Simulation summary

At the Vashishta (force field) level, alpha-cristobalite silicon dioxide in P41212 shows a relative energy vs. the C2221 polymorph of -14.88 meV/atom.